Simulation summary

* Co4IrTa in F-43m, no. 216: optB88-vdW density of states N(E) averaged over approximately E_F ± 0.2 eV 1.683 states/eV per atom, degree of spin polarisation around E_F -59.35 %, highest spin magnetic moment among all atomic sites 1.288 μB
* Ti5MoCu4 in P4/mmm: r2SCAN density 6.662 g/cm3, average nearest-neighbour interatomic distance 2.669 angstrom, a-axis lattice constant 3.125 angstrom, c-axis lattice parameter 15.05 angstrom, Cu-site bond length averaged over the 8 nearest neighbours 2.674 angstrom
* AsS (arsenic(II) sulfide) in F-43m, no. 216: r2SCAN density of states N(E) averaged over approximately E_F ± 0.2 eV 0.602 states/eV per atom, mean carrier speed at the Fermi energy 7.307 10⁵ m/s
* HgSnSr2 in P4/mmm, no. 123, ordered P4/mmm structure with 33% unlike-atom pairs: RPA@r2SCAN E − E(Fm-3m ordering) 102.0 meV/atom
* Co4Ir3 in R3m, no. 160, +2% uniaxial deformation along [1-100]: PBEsol density of states N(E) averaged over approximately E_F ± 0.2 eV 1.199 states/eV per atom, degree of spin polarisation around E_F -28.64 %, highest spin magnetic moment among all atomic sites 1.784 μB, elastic strain energy 7.001 meV/atom, uniaxial stress (tension positive) 8.992 GPa
* BiSbSc2Se6 in Cm, no. 8, [001]–[010] shear strain: +3%: rVV10 elastic strain energy 2.161 meV/atom, stress in shear 0.860 GPa, hole conductivity effective mass (directional harmonic mean) 0.536 m_0
* K3ScH2F4 in C2/m: PBEsol calculated minimum direct energy gap 3.670 eV
* C7H5ClO2 in P21, no. 4: r2SCAN+rVV10 (remark: doubtful) electron band mass 3.31 m_0
* Mg6SSe6Sn in R3m, no. 160: SevenNet-0 (machine-learned potential) (remark: without LO-TO splitting) highest optical phonon frequency at Γ 293 cm⁻¹
* BaCdHN in P63mc, no. 186: r2SCAN (remark: doubtful: two programs disagree under PBEsol) formation energy from the elements -0.28 eV/atom
* AlCuO5Sc2 in P3m1, no. 156: r2SCAN+rVV10 a-axis lattice constant 3.105 angstrom, c-axis lattice parameter 12.29 angstrom, density 4.215 g/cm3, average nearest-neighbour interatomic distance 1.998 angstrom
* Al5AsGaP5 in P3m1, no. 156: r2SCAN V/N 20.8 Å³/atom